DFT results

| Crystal | Case | Method | Remark | Result |
|---|---|---|---|---|
| bare Ir(111) | C atom (bonded to H, C and Co, and to Ir of the surface) of intact adsorbed dicobalt hexacarbonyl tert-butylacetylene, coverage 0.63 per nm² | r²SCAN+rVV10 | partly dissociated, with a bond stretched by over 18%; at best metastable, as a reacted form is lower | C–H bond length 1.10 angstrom; internuclear distance of the carbon-carbon bond 1.48 angstrom; C–Co bond length 2.00 angstrom; interatomic distance of the C-Ir bond (adsorbate to substrate) 2.04 angstrom; vertical offset Δz from the highest non-H atom of the pre-adsorption surface 2.1 angstrom |
| clean monoclinic HfO2(-111) slab | C atom (bonded to H, C and S; one of 2 alike) of intact adsorbed thiophene, at a coverage of 0.76/nm² | r²SCAN+rVV10 | - | C–H bond length 1.08 angstrom; internuclear distance of the carbon-carbon bond 1.37 angstrom; C–S bond length 1.73 angstrom; vertical offset Δz from the highest non-H atom of the pre-adsorption surface 1.5 angstrom |
| clean Cu(111) | C atom (in C2H5N; bonded to 2 H and N) of the adsorbed product of the step NMe2* → MeN=CH2* + H* (earlier: NMe2 is adsorbed alone), at a coverage of 1.14/nm² | r²SCAN+rVV10 | the product may have lower forms | C–H bond length 1.09 angstrom; C–N bond length 1.27 angstrom; vertical offset Δz from the highest non-H atom of the pre-adsorption surface 2.9 angstrom |
| (101)-oriented α-cristobalite SiO2 with a single-silanol surface concentration of 4.9 × 10¹⁴ cm⁻² | C atom (in C9H17N2O3Ti; bonded to H and 2 C; C-C 1.34 to 1.47 Å) of the adsorbed product of the step O-Ti(C5H5)(NMe2)2* + O3 → O-Ti(NMe2)2(C5H5O3)* (earlier: TiCp(NMe2)3 binds at O-H and loses NMe2 as HNMe2), at a coverage of 0.61/nm² | r²SCAN+rVV10 | the product may have lower forms | C–H bond length 1.08 angstrom; vertical offset Δz from the highest non-H atom of the pre-adsorption surface 3.4 angstrom |
| bare Re(0001) | C atom (in C2H6N; bonded to 3 H and N; one of 2 alike) of the adsorbed product of the step SiMe3(NMe2) → SiMe3* + NMe2*, coverage 0.95 per nm² | r²SCAN+rVV10 | the product may have lower forms | C–H bond length 1.10 angstrom; C–N bond length 1.47 angstrom; vertical offset Δz from the highest non-H atom of the pre-adsorption surface 2.7 angstrom |
| hydroxylated wurtzite ZnO(0001), with 5.6 bridging OH per nm² | C atom (bonded to 3 H and Si; one of 3 alike) of intact adsorbed SiMe3(NMe2), coverage 0.92 per nm² | r²SCAN+rVV10 | the slab has an unscreened polarization field; a bond of the surface opens | C–H bond length 1.09 angstrom; C–Si bond length 1.86 angstrom; vertical offset Δz from the highest non-H atom of the pre-adsorption surface 2.2 angstrom |
| clean Ta(110) | C atom (in C2H5Ga; bonded to 3 H and C) of reacted GaEt3 (split into C2H5Ga (on Ta), C2H5 (on Ta), C2H4 (on Ta) and H (on Ta)), at a coverage of 0.81/nm² | r²SCAN+rVV10 | other products may be lower | C–H bond length 1.09 angstrom; internuclear distance of the carbon-carbon bond 1.53 angstrom; vertical offset Δz from the highest non-H atom of the pre-adsorption surface 4.5 angstrom |
| clean TiN(100) surface | C atom (in C5H5; bonded to H and 2 C; C-C 1.39 to 1.43 Å; one of 2 alike) of reacted NiCp2 (split into C5H5Ni (on N) and C5H5 (on Ti)), at a coverage of 0.86/nm² | r²SCAN+rVV10 | other products may be lower | C–H bond length 1.08 angstrom; vertical offset Δz from the highest non-H atom of the pre-adsorption surface 2.8 angstrom |
| clean Mo(110) | C atom (bonded to H and 2 C, and to 2 Mo of the surface; C-C 1.52 Å, C-surface Mo 2.36 to 2.41 Å) of intact adsorbed CoCp2, at a coverage of 0.89/nm² | r²SCAN+rVV10 | partly dissociated, with a bond stretched by over 18% | C–H bond length 1.12 angstrom; vertical offset Δz from the highest non-H atom of the pre-adsorption surface 1.8 angstrom |
| (2×1)-reconstructed Si0.5Ge0.5(100) with each dimer atom capped by a single Cl | C atom (in C2H4; bonded to 2 H and C, and to Ge of the surface) of reacted C2H4 (inserted into a surface Ge-Si bond), at a coverage of 0.82/nm² | r²SCAN+rVV10 | one random arrangement of the alloy; other products may be lower | C–H bond length 1.09 angstrom; internuclear distance of the carbon-carbon bond 1.51 angstrom; interatomic distance of the C-Ge bond (adsorbate to substrate) 1.96 angstrom; vertical offset Δz from the highest non-H atom of the pre-adsorption surface -0.4 angstrom |
| beta-Si3N4 (0001) (clean surface) | C atom (in C4H10AlO; bonded to H, O and 2 C) of the adsorbed product of the step AlMe2(OiPr) → AlMe(OiPr)* + Me*, at a coverage of 0.67/nm² | r²SCAN+rVV10 | the surface is metastable, as it has a lower form; the product may have lower forms | C–H bond length 1.09 angstrom; C–O bond length 1.49 angstrom; internuclear distance of the carbon-carbon bond 1.51 angstrom; vertical offset Δz from the highest non-H atom of the pre-adsorption surface 2.4 angstrom |
| (2×2) phase of fcc-site O on Pt(111) at 1/4 ML coverage | C atom (in C9H9O3Ru; bonded to 2 H and C, and to Pt of the surface) of the adsorbed product of the step Ru(dmbd)(CO)3 → C9H9O3Ru* + H* (Ru(dmbd)(CO)3 dissociates at a C-H bond of one of the diene's methyls; dmbd = 2,3-dimethylbutadiene), at a coverage of 0.94/nm² | r²SCAN+rVV10 | the program warned about the relaxation's electronic state; the product may have lower forms | C–H bond length 1.09 angstrom; internuclear distance of the carbon-carbon bond 1.47 angstrom; interatomic distance of the C-Pt bond (adsorbate to substrate) 2.11 angstrom; vertical offset Δz from the highest non-H atom of the pre-adsorption surface 1.1 angstrom |
| hydroxyl-terminated α-Al2O3(0001) at a bridging OH coverage of 15.3 nm⁻² | C atom (in C4H10AlO; bonded to 3 H and C; one of 2 alike) of the adsorbed product of the step O-AlEt2* + H2O2 → O-AlEt(OEt)* + H2O (earlier: AlEt3 monomer binds at O-H and loses Et as C2H6), at a coverage of 0.73/nm² | r²SCAN+rVV10 | the product may have lower forms | C–H bond length 1.09 angstrom; internuclear distance of the carbon-carbon bond 1.54 angstrom; vertical offset Δz from the highest non-H atom of the pre-adsorption surface 3.1 angstrom |
| a-Ta2O5 (4.7 OH/nm²) | C atom (in C9H21O3Ti; bonded to 3 H and C; one of 6 alike) of the adsorbed product of the step O-H* + Ti(OiPr)4 → O-Ti(OiPr)3* + iPrOH, at a coverage of 0.79/nm² | r²SCAN+rVV10 | one small patch, and a learned potential made the glass; the surface is metastable, as it has a lower form; the product may have lower forms | C–H bond length 1.09 angstrom; internuclear distance of the carbon-carbon bond 1.52 angstrom; vertical offset Δz from the highest non-H atom of the pre-adsorption surface 1.7 angstrom |
| hydroxylated anatase TiO2(001) at a terminal OH coverage of 4.7 nm⁻² | C atom (bonded to 3 H and C) of intact adsorbed Si(nPr)(OMe)3, at a coverage of 0.78/nm² | r²SCAN+rVV10 | the real surface's full reconstruction is left out | C–H bond length 1.09 angstrom; internuclear distance of the carbon-carbon bond 1.52 angstrom; vertical offset Δz from the highest non-H atom of the pre-adsorption surface 2.9 angstrom |
| Y2O3(111) (bixbyite, hydroxylated, bridging OH: 3.1 nm⁻²) | C atom (in C2H6In; bonded to 3 H and In; C-In 2.17 Å) of the adsorbed product of the step O-H* + InMe3 → O-InMe2* + CH4, at a coverage of 0.52/nm² | r²SCAN+rVV10 | the product may have lower forms | C–H bond length 1.09 angstrom; vertical offset Δz from the highest non-H atom of the pre-adsorption surface 2.2 angstrom |